With PBEsol ΔSCF on r2SCAN+rVV10 geometries, we obtain for a surface O atom (bonded to Si, and to Hf of the adsorbate; 0.1 Å above the adsorbate-free surface's top heavy atom) beside the adsorbed product of the step HfCl4 → HfCl3* + Cl* on clean (0001) surface of α-quartz SiO2, reconstructed into siloxane bridges (adsorbate coverage of 0.70 per nm²) (remark: its lab check passed, but had no case like this; the product may have lower forms) an O 1s BE (vs. E_vac of the adsorbate-free surface, one-point calibration to experiment) of 536.85 eV and an O 1s binding energy shift relative to the substrate peak of -1.44 eV.
Calculations on an O atom (bonded to H and C, and to Hf of the surface; accepting an H bond from N, donating an H bond to O) of intact adsorbed MeOH on aminated monoclinic HfO2(001) (bridging NH2: 3.8 nm⁻², bridging OH: 3.8 nm⁻²) (adsorbate coverage of 0.95 per nm²) with HSE06 ΔSCF on r2SCAN+rVV10 geometries (remark: its lab check passed, but had no case like this; the surface is metastable, as it has a lower form) yield an O 1s BE (vs. E_vac of the adsorbate-free surface, one-point calibration to experiment) of 538.16 eV and an O 1s binding energy shift relative to the substrate peak of 3.47 eV.
With HSE06 ΔSCF on r2SCAN+rVV10 geometries, we obtain for a surface O atom (bonded to 2 Al, and to Si of the adsorbate; 0.3 Å above the adsorbate-free surface's top heavy atom) beside reacted SiMe3Cl (split into C3H9Si (on O) and Cl (on Al)) on clean α-Al2O3(1-102) slab (adsorbate coverage of 0.82 per nm²) (remark: its lab check passed, but had no case like this; other products may be lower) an O 1s BE (vs. E_vac of the adsorbate-free surface, one-point calibration to experiment) of 537.05 eV and an O 1s binding energy shift relative to the substrate peak of 1.14 eV.
With PBEsol ΔSCF on r2SCAN+rVV10 geometries, we obtain for an O atom (bonded to C, and to Pd of the surface) of intact adsorbed acetic acid on bare (111)-oriented palladium surface (adsorbate coverage of 0.95 per nm²) an EB(O 1s) (EF = 0, calibrated to one experimental line) of 531.78 eV.
Calculations on a surface O atom (bonded to H and 3 Zn; donating an H bond to O; 1.8 Å below the adsorbate-free surface's top heavy atom) beside reacted acetylacetone (enol) (split into C5H7O2 (on Zn) and H (on O)) on fluorinated wurtzite ZnO(10-10), with 11.9 F per nm² (coverage 0.75 per nm²) with r2SCAN ΔSCF on r2SCAN+rVV10 geometries (remark: its lab check passed, but had no case like this; the surface is metastable, as it has a lower form; other products may be lower) yield an O 1s BE (vs. E_vac of the adsorbate-free surface, one-point calibration to experiment) of 538.48 eV, an O 1s binding energy shift relative to the substrate peak of 1.31 eV, an O 1s CLS in the initial-state approximation, relative to the substrate peak of 0.51 eV and a final-state contribution to the O 1s core-level shift relative to the substrate peak of 0.80 eV.
Calculations on an O atom (in CHO2; bonded to C, and to Ga of the surface; accepting an H bond from O) of reacted HCOOH (split into CHO2 (on Ga) and H (on O)) on hydroxyl-terminated beta-Ga2O3 (010) surface carrying 5.8 OH/nm² at terminal sites and 5.8 OH/nm² at bridging sites (adsorbate coverage of 0.73 per nm²) with r2SCAN ΔSCF on r2SCAN+rVV10 geometries (remark: its lab check passed, but had no case like this; other products may be lower) yield an O 1s BE (vs. E_vac of the adsorbate-free surface, one-point calibration to experiment) of 537.20 eV, an O 1s binding energy shift relative to the substrate peak of 1.46 eV, an O 1s CLS in the initial-state approximation, relative to the substrate peak of 0.60 eV and a final-state contribution to the O 1s core-level shift relative to the substrate peak of 0.86 eV.
With HSE06 ΔSCF on r2SCAN+rVV10 geometries, we obtain for an O atom (in F4HMoO; bonded to H and Mo, and to Ga of the surface) of the adsorbed product of the step O-MoF5* + H2O → O-MoF4(OH)* + HF (earlier: MoF6 binds at O-H and loses F as HF) on amorphous InGaZnO4 with 6.9 OH per nm² (coverage 0.86 per nm²) (remark: its lab check passed, but had no case like this; one small patch, and a learned potential made the glass; the surface is metastable, as it has a lower form; the product may have lower forms) an O 1s BE (vs. E_vac of the adsorbate-free surface, one-point calibration to experiment) of 537.52 eV and an O 1s binding energy shift relative to the substrate peak of 2.99 eV.
Calculations on an O atom (bonded to 2 H, and to Zr of the surface; donating an H bond to O) of intact adsorbed H2O on pristine monoclinic ZrO2(-111) (adsorbate coverage of 0.75 per nm²) with HSE06 ΔSCF on r2SCAN+rVV10 geometries (remark: its lab check passed, but had no case like this; at best metastable, as a reacted form is lower) yield an O 1s BE (vs. E_vac of the adsorbate-free surface, one-point calibration to experiment) of 538.21 eV and an O 1s binding energy shift relative to the substrate peak of 3.03 eV.